Calculated properties

We ran DD-r²SCANH on NaYSSe [R3m] (shear strain of +1.5% between the [0001] and [1$\bar{1}$00] directions) and found that its lowest photon energy hν with α ≥ 10 μm⁻¹ is 4.396 eV, its reflectivity R(λ = 589 nm) is 15.26 %, its RI at 589 nm is 2.282, its extinction coefficient κ (λ = 589 nm) is 0.000, its RI at 193 nm is 2.634 and its extinction coefficient κ (λ = 193 nm) is 0.918. We ran HSEsol on MgLi$_2$SiTe$_4$ [I$\bar{4}$2m] and found that its lowest photon energy hν with α ≥ 10 μm⁻¹ is 2.983 eV, its reflectivity R(λ = 589 nm) is 19.84 %, its RI at 589 nm is 2.606, its extinction coefficient κ (λ = 589 nm) is 0.000, its RI at 193 nm is 2.429 and its extinction coefficient κ (λ = 193 nm) is 2.131. When SnTiF$_6$ [Fm$\bar{3}$m] is calculated with HSE06 hybrid DFT, the lowest photon energy hν with α ≥ 10 μm⁻¹ is 5.509 eV, the reflectivity R(λ = 589 nm) is 5.672 %, the RI at 589 nm is 1.625, the extinction coefficient κ (λ = 589 nm) is 0.000, the RI at 193 nm is 1.497 and the extinction coefficient κ (λ = 193 nm) is 1.035. We ran r2SCAN meta-GGA on KCO$_2$H [Cmcm] and found that its lowest photon energy hν with α ≥ 10 μm⁻¹ is 6.015 eV, its reflectivity R(λ = 589 nm) is 4.778 %, its RI at 589 nm is 1.560, its extinction coefficient κ (λ = 589 nm) is 0.000, its RI at 193 nm is 1.999 and its extinction coefficient κ (λ = 193 nm) is 0.669.